Compound, Case, Functional, Remark, log10 k_des (s⁻¹) at 200 °C, log10 k_des (s⁻¹) at 300 °C, log10 k_des (s⁻¹) at 400 °C
AlH2I on Al-terminated θ-CuAl2(001), -, detailed balance with unit sticking on rev-vdW-DF2, this method missed its lab check on binding energies, -2.4, 1.0, 3.4
AlH2(Me-amd) adsorbed on Rh(111), "Me-amd: N,N'-dimethylacetamidinate", detailed balance with unit sticking on r2SCAN+rVV10//rev-vdW-DF2, "the same calculation in rev-vdW-DF2 missed its lab check on binding energies; a bond is so stretched that an adsorbate may be little more than its pieces; some starts fell apart, so it may be short-lived; the slab's lower magnetic state isn't used", -26.9, -19.3, -14.0
SiI2 on the mixed nickel/silicon-terminated NiSi (111) surface, -, detailed balance with unit sticking on rev-vdW-DF2, "this method missed its lab check on binding energies; the surface itself rearranges; a bond is so stretched that an adsorbate may be little more than its pieces; some starts fell apart, so it may be short-lived", -11.0, -6.1, -2.7
acetylacetone (Hacac) adsorbed on the Pt(111) surface, Hacac: acetylacetone (enol), detailed balance with unit sticking on r2SCAN+rVV10//rev-vdW-DF2, the same calculation in rev-vdW-DF2 missed its lab check on binding energies, 2.0, 5.0, 7.0
MoOCl3(ads) on Mo(321), -, detailed balance with unit sticking on optB88-vdW//rev-vdW-DF2, "the same calculation in rev-vdW-DF2 missed its lab check on binding energies; some starts fell apart, so it may be short-lived", -47.6, -36.0, -27.8
SiClI3 adsorbate on the Si termination of HfSi(210) (axis convention b < c < a), -, detailed balance with unit sticking on optB88-vdW//rev-vdW-DF2, "the same calculation in rev-vdW-DF2 missed its lab check on binding energies; an adsorbate has partly split; a pose with a barely broken bond is lower; some starts fell apart, so it may be short-lived", -15.8, -10.2, -6.2
SiF3I* on Si-terminated t-MoSi2(112), -, detailed balance with unit sticking on rev-vdW-DF2, this method missed its lab check on binding energies, 12.8, 13.3, 13.6
Zn(C2H5)(acac) adsorbed on Co(0001), acac: acetylacetonate, detailed balance with unit sticking on rev-vdW-DF2, "this method missed its lab check on binding energies; a bond is so stretched that an adsorbate may be little more than its pieces; some starts fell apart, so it may be short-lived", 0.4, 3.7, 5.9
RuI3 on the Ru/Si-terminated CsCl-type RuSi(110) surface, -, detailed balance with unit sticking on RPBE//rev-vdW-DF2, the same calculation in rev-vdW-DF2 missed its lab check on binding energies, -15.9, -9.8, -5.5
CH3(ads) on Ir(111), -, detailed balance with unit sticking on RPBE//rev-vdW-DF2, the same calculation in rev-vdW-DF2 missed its lab check on binding energies, -1.0, 1.9, 3.9
WCl3 adsorbed on Si-terminated tetragonal WSi2(112), -, detailed balance with unit sticking on r2SCAN+rVV10//rev-vdW-DF2, the same calculation in rev-vdW-DF2 missed its lab check on binding energies, -37.9, -28.2, -21.4
C2H6 adsorbed on Ru(10-11), -, detailed balance with unit sticking on r2SCAN+rVV10//rev-vdW-DF2, the same calculation in rev-vdW-DF2 missed its lab check on binding energies, 9.6, 10.4, 10.9
Al(N(CH3)2)2F on Al/Co-terminated CoAl(110), -, detailed balance with unit sticking on rev-vdW-DF2, this method missed its lab check on binding energies, -7.1, -2.5, 0.7
CH3N(CH3)CH2C(CH3)O adsorbed on Ni-terminated δ-Ni2Si(100) (axes b < a < c), -, detailed balance with unit sticking on rev-vdW-DF2, this method missed its lab check on binding energies, -0.7, 2.9, 5.3
SiBr3N(CH3)2 adsorbed on Si-terminated C54-TiSi2(111), -, detailed balance with unit sticking on rev-vdW-DF2, this method missed its lab check on binding energies, 11.2, 12.4, 13.2
CH3C(CH3)C(CH3)CH3 adspecies on the Al termination of RuAl(100), -, detailed balance with unit sticking on optB88-vdW//rev-vdW-DF2, the same calculation in rev-vdW-DF2 missed its lab check on binding energies, 10.8, 12.3, 13.2
CH3F adsorbed on Si-terminated MnP-type RhSi(011) (axes b < a < c), -, detailed balance with unit sticking on optB88-vdW//rev-vdW-DF2, the same calculation in rev-vdW-DF2 missed its lab check on binding energies, 11.3, 11.8, 12.1
cyclic adsorbate cyclo[CH2CH2CH2CHCH] on a W(110) slab, -, detailed balance with unit sticking on r2SCAN+rVV10//rev-vdW-DF2, the same calculation in rev-vdW-DF2 missed its lab check on binding energies, -6.8, -2.5, 0.5
Al(CH3CH(CH2)CH3)2(N(CH3)2) adsorbed on Al-terminated Al3Ti(110), -, detailed balance with unit sticking on r2SCAN+rVV10//rev-vdW-DF2, the same calculation in rev-vdW-DF2 missed its lab check on binding energies, -0.7, 2.7, 5.2
SiClI3 adspecies on the Si termination of Mo3Si(110), -, detailed balance with unit sticking on optB88-vdW//rev-vdW-DF2, "the same calculation in rev-vdW-DF2 missed its lab check on binding energies; some starts fell apart, so it may be short-lived", -7.8, -3.5, -0.5
CH3C(CH3)NCCH on the mixed cobalt/silicon-terminated CoSi (100) surface, -, detailed balance with unit sticking on optB88-vdW//rev-vdW-DF2, the same calculation in rev-vdW-DF2 missed its lab check on binding energies, -7.0, -2.3, 0.9
SiFI3 adsorbed on Si-terminated CoSi2(111), -, detailed balance with unit sticking on rev-vdW-DF2, this method missed its lab check on binding energies, 11.0, 12.0, 12.7
Ni(CH2CHCH2)Cp adsorbed on Al/Ni-terminated NiAl(110), -, detailed balance with unit sticking on optB88-vdW//rev-vdW-DF2, the same calculation in rev-vdW-DF2 missed its lab check on binding energies, 9.9, 11.0, 11.7
Al(CH3)ClF adsorbed on Al-terminated γ-TiAl(110), -, detailed balance with unit sticking on optB88-vdW//rev-vdW-DF2, the same calculation in rev-vdW-DF2 missed its lab check on binding energies, -1.2, 2.1, 4.3
SiBr4 adsorbed on Si-terminated Mo5Si3(110), -, detailed balance with unit sticking on optB88-vdW//rev-vdW-DF2, the same calculation in rev-vdW-DF2 missed its lab check on binding energies, 10.5, 11.5, 12.1
Nb(N(CH3)2)5 adsorbed on NbSi2(10-12) terminated by a plane of Si atoms, -, detailed balance with unit sticking on optB88-vdW//rev-vdW-DF2, the same calculation in rev-vdW-DF2 missed its lab check on binding energies, 6.5, 8.5, 9.9
HCN adsorbed on Si-terminated IrSi(011) (axes b < a < c), -, detailed balance with unit sticking on RPBE//rev-vdW-DF2, the same calculation in rev-vdW-DF2 missed its lab check on binding energies, 10.4, 11.5, 12.3
(CH3)2NNH2 on the mixed nitrogen/titanium-terminated TiN (100) surface, -, detailed balance with unit sticking on r2SCAN+rVV10//rev-vdW-DF2, the same calculation in rev-vdW-DF2 missed its lab check on binding energies, 4.9, 7.1, 8.6